Simulation summary

[r2SCAN+rVV10] α-Ti₂Se: shear modulus G = 80 GPa, elastic modulus = 202 GPa
[Boltzmann equation in r2SCAN] SnGe2Si (space group I-42d): proportion of κ_L due to wave-like phonon tunnelling at 300 K (Boltzmann equation, r2SCAN) = 0.58 %, ratio of largest to smallest principal lattice thermal conductivity at 300 K from the phonon Boltzmann equation at the r²SCAN level = 1.17, smallest principal value of the lattice thermal conductivity tensor at 300 K from the Boltzmann transport equation with r²SCAN = 26.14 W/mK, average phonon linewidth-to-frequency ratio at 300 K from the Boltzmann transport equation with r2SCAN = 0.26 %, Tr(κ_L)/3 at 300 K from DFT (r2SCAN) and the Boltzmann transport equation = 29.04 W/mK
[r2SCAN+rVV10] Zr2Se3S (space group Pm): bulk modulus B = 35 GPa
[r2SCAN] orthorhombic yttrium molybdenum carbide (YMoC₂) (space group Pnma): E_f = -0.4 eV atom⁻¹
[r2SCAN+U+rVV10] monoclinic indium vanadium oxide (In₂V₂O₇) (space group C2/m): density = 5.06 g/cc, formation energy ΔE_cp relative to the most competing phases = 50 meV/atom
[r2SCAN] CaIn10O16 (space group R3m): clamped-ion permittivity ε_∞ computed with the r2SCAN functional = 4.21
[r2SCAN+U] triclinic lanthanum gadolinium copper oxide (LaGd₂CuO₆) (space group P1̄) (remark: without LO-TO splitting): highest-frequency Γ mode without LO–TO splitting = 616 cm-1
[r2SCAN] CdZnSe2 (space group P-4m2): κ_L along the highest-κ direction at 300 K (r2SCAN, BTE) = 7.32 W/mK